First-principles data

According to DFT (r2SCAN), the Σ7 (111) twist grain boundary in fcc Al (remark: not checked against measurements) has a work of separation of 1.53 J/m².
At the RPBE level, the bcc Mo(110)–fcc Cu(111) heterointerface (interfacial O, Γ = 45.2 atoms/nm²) (listed from the bottom up, matched at 11:14 surface cells, strained by up to 1.7%, each crystal's close-packed rows turned from the last one's by 4°) (remark: the same calculation in r2SCAN missed its lab check; an idealized interface; a small or negative work is unsure; a lower structure may exist) shows a W_sep,min of 0.05 J/m².